Calculated properties

According to r²SCAN+rVV10, hexagonal Hf₂S(0001) on a rhombohedral CaPdF₆(011̄2) substrate (remark: this method failed a lab check: work of separation) has an ideal work of separation of 8.09 J m-2.
At the r²SCAN+rVV10 level, Im-3m Mo(110) on Fm-3m Cu(110), fit 2 shows an ideal work of separation of 4.10 J m-2, a closest atomic contact across the interface of 2.55 Å and a contact potential difference (CPD) of 0.278 eV.
According to r²SCAN with HSE06 band edges, AlAs(001) covered by Gd₃Si₅ (remark: this method failed a lab check: a barrier's change between two contacts on one III–V crystal; this method failed a lab check: a barrier's change between two nitrides or other such compounds on Si or Ge; 4f levels left out) has a Schottky barrier to the conduction band of 0.324 eV and a Schottky barrier to the valence band of 1.67 eV.
At the r²SCAN+rVV10 level, the zircon-structured ZrSiO₄(100)–Cr(110) interface shows an interfacial separation of 1.69 Å.
At the r²SCAN+rVV10 level, hexagonal Sr(0001) on a rhombohedral KLaO₂(0001) substrate shows a closest atomic contact across the interface of 4.63 Å and a potential step due to the interface dipole of 1.02 eV.
According to r²SCAN+rVV10, without spin-orbit coupling, at 300 K, orthorhombic indium aluminum nitride (In₂AlN₃) [Cmc2₁] has an electron DOS mass of 0.16 mₑ and a hole DOS mass of 2.42 mₑ.
At the r²SCAN+rVV10 level, tetragonal ZrAl₃(001) on a tetragonal InGaSb₂(001) [zincblende (100)] substrate (remark: this method failed a lab check: work of separation) shows an ideal work of separation of 1.54 J m-2.
According to r²SCAN+rVV10, the TiO₂(110) (brookite type)–Sn(100) interface (remark: this method failed a lab check: a work of adhesion's change between two substrates) has an ideal work of separation of 0.490 J m-2, a work of adhesion W_ad (at most 2γ_metal) of 0.489 J m-2 and a wetting angle of 100 °.
At the r²SCAN+rVV10 with HSE06 band edges level, Pnma LaGaO3(001) on Pnma NdRhO3(100) (remark: 4f levels left out) shows a valence band offset (LaGaO₃ relative to NdRhO₃) of -1.49 eV and a conduction band offset (LaGaO₃ relative to NdRhO₃) of 1.75 eV.
At the DFT (r2SCAN) level, SnSr deposited on a-ZrO₂ (remark: a learned potential made the glass; this method failed a lab check: effective work function on HfO₂) shows an effective work function (EWF) of 3.56 eV.
At the r²SCAN+rVV10 level, hexagonal Ti₂AlC(0001) on a SiC(111)A [F4̄3m] substrate, coincidence cell 2 shows a closest atomic contact across the interface of 2.20 Å.
According to r²SCAN+rVV10, hexagonal Re(101̄0) on an orthorhombic PdSe₂(001) substrate has a closest atomic contact across the interface of 2.40 Å and a potential step due to the interface dipole of 0.109 eV.
According to r²SCAN+rVV10, hexagonal Sc₂O₂S(0001) on an orthorhombic LaYO₃(110) substrate has an ideal work of separation of 0.949 J m-2, a closest atomic contact across the interface of 1.97 Å and a potential step due to the interface dipole of 2.18 eV.
At the r²SCAN+rVV10 with HSE06 band edges level, Pm-3m TlCl(100) on Cmcm Ta3N5(110) shows a valence band offset (TlCl relative to Ta₃N₅) of 0.0983 eV and a conduction band offset (TlCl relative to Ta₃N₅) of 0.129 eV.
According to a dielectric-dependent hybrid + spin-orbit coupling, KTa0.25Sb0.75O3/KNbO3 on SrTiO3(001) (remark: this method failed a lab check: barrier for electrons) has a conduction band offset (KNbO₃ relative to KTa₀.₂₅Sb₀.₇₅O₃) of -0.0479 eV.
According to DFT (r2SCAN), hexagonal Cd-In compound CdIn₃ [P6₃/mmc] has a density of 7.42 g/cc, a cohesive energy of 2.02 eV/atom and an electronic DOS g(E_F) of 0.44 per eV per atom.
According to DFT (r2SCAN), tetragonal Zr-Al compound Zr₂Al [I4/mcm] has a density of 5.51 g/cc, an energy relative to the most stable decomposition products of 47 meV atom⁻¹, a cohesive energy of 5.35 eV/atom and an electronic DOS g(E_F) of 0.94 per eV per atom. When Zr2Al (phase not stated) is measured, the density is 5.654 g/cm³ (X-ray density).
At the r²SCAN+rVV10 level, hexagonal SrCuAs(0001) on a rhombohedral Al₂O₃(0001) substrate shows an ideal work of separation of 1.54 J m-2, a closest atomic contact across the interface of 2.42 Å and a potential step due to the interface dipole of 0.635 eV.
At the r²SCAN+rVV10 with HSE06 band edges level, a film of cubic Rb₂Se(110) on hexagonal ZnO(112̄0) shows a valence band offset (Rb₂Se relative to ZnO) of 1.78 eV and a conduction band offset (Rb₂Se relative to ZnO) of 1.89 eV.
According to r²SCAN+rVV10, 2H-AgAlO₂(112̄0) on a monoclinic BiVO₄(110) substrate has an ideal work of separation of 1.16 J m-2, a closest atomic contact across the interface of 1.82 Å and a potential step due to the interface dipole of 0.0573 eV.
At the r²SCAN+rVV10 level, orthorhombic PtGe₂(010) on a fcc Cu(100) substrate, coincidence cell 2 shows an ideal work of separation of 2.70 J m-2, a closest atomic contact across the interface of 2.37 Å and a contact potential difference (CPD) of 0.324 eV.
According to r²SCAN+rVV10 with HSE06 band edges, Immm CsO(011) on I-42d CuInS2(110) has a valence band offset (CsO relative to CuInS₂) of 0.323 eV and a conduction band offset (CsO relative to CuInS₂) of 2.36 eV.
According to r²SCAN+rVV10, orthorhombic RuGa₂(010) on a cubic GaN(100) substrate has an ideal work of separation of 3.38 J m-2, a closest atomic contact across the interface of 1.97 Å and a potential step due to the interface dipole of 1.64 eV.
According to r²SCAN+rVV10 with HSE06 band edges, P42/mnm CoF2(110) on Pnma TcP3(100) has a valence band offset (CoF₂ relative to TcP₃) of -1.38 eV and a conduction band offset (CoF₂ relative to TcP₃) of 2.63 eV.